{"compound": "In26GaP27", "space_group": "F-43m, No. 216", "method": "r2SCAN+rVV10", "net magnetization [μB/atom]": 0.00}
{"compound": "Y7Mn8SbTe8O48", "space_group": "P-1, No. 2", "method": "r2SCAN+U", "remark": "the magnetic order is undecided", "net magnetization [μB/atom]": 0.00}
{"compound": "Hg2In2Te", "space_group": "R-3m, No. 166", "method": "r2SCAN+rVV10", "shear modulus [GPa]": 11, "Young's modulus E [GPa]": 30}
{"compound": "ZnOsO4", "space_group": "Cmmm", "method": "r2SCAN", "ρ [g cm⁻³]": 8.22, "formation energy with respect to competing phases [meV atom⁻¹]": 14, "cohesive energy [eV atom⁻¹]": 4.74}
{"compound": "Ag3SnSe4", "space_group": "I-42m, No. 121", "system": "face: (0 0 1)", "method": "a learned potential, on slabs that it relaxed and DFT didn't", "mean surface energy γ of the equilibrium morphology (slabs relaxed by ML force field, not by DFT) [J/m2]": 0.32, "Wulff area fraction of the main facet family from slabs relaxed with a machine-learning potential but not with DFT [%]": 50, "equilibrium crystal shape (ECS) flatness (slabs relaxed by ML potential, not DFT)": 1, "equilibrium morphology elongation (slabs optimised with an ML potential, not with DFT)": 1, "Wulff particle sphericity Ψ (surface slabs relaxed by a machine-learning force field, not DFT)": 0.95, "area fraction of {001} facets in the Wulff shape (MLIP-relaxed slabs, no DFT relaxation) [%]": 1.6}
{"compound": "ordered Mg0.8Zn0.2Se", "space_group": "R3m, No. 160", "method": "G0W0 with spin-orbit coupling", "calculated band gap [eV]": 3.52}
{"compound": "Mg5Ta3N8", "space_group": "R-3m, No. 166", "system": "neutral N vacancy (VN), N-rich", "method": "r2SCAN", "E_f [eV]": 3.62}
{"compound": "Sc5NbN6", "space_group": "C2/m, No. 12", "method": "r2SCAN", "shear modulus [GPa]": 179, "Young's modulus E [GPa]": 427}
{"compound": "ZnMn3O7", "space_group": "R-3, No. 148", "method": "r2SCAN", "shear modulus [GPa]": 51, "Young's modulus E [GPa]": 134}
{"compound": "ErPd3S4(211) surface", "space_group": "Pm-3n, No. 223", "method": "RPBE", "adsorption energy of atomic hydrogen at the GGA-RPBE level [eV]": 0.11}
{"compound": "Ta4ZnB", "space_group": "P4/mcc, No. 124", "method": "r2SCAN, at 300 K with vibrations", "V(300 K) from r2SCAN with phonon contributions [Å³/atom]": 15.15}
{"compound": "delta′-niobium nitride(10-10) surface", "method": "r2SCAN", "work function Φ [eV]": 3.66, "measured": "NbN (phase not stated): work function = 3.92 eV"}
{"compound": "PrCuSi", "space_group": "P63/mmc, No. 194", "method": "r2SCAN, from the Fermi surface", "average plasma frequency [eV]": 2.86}
{"compound": "Fe2MnAl", "space_group": "I4/mmm", "system": "(112) surface", "method": "r2SCAN", "O adsorption energy (r2SCAN) [eV]": -1.17, "N adsorption energy (r2SCAN) [eV]": -0.87, "E_ads(N) − E_ads(O) (r2SCAN) [eV]": 0.299}
{"compound": "SrZnGe2", "space_group": "P21/m, No. 11", "method": "r2SCAN+rVV10", "volume per atom [Å³/atom]": 21.6}
{"compound": "Be35IrO36", "space_group": "P3m1", "method": "r2SCAN", "volume per atom [Å³/atom]": 7.1}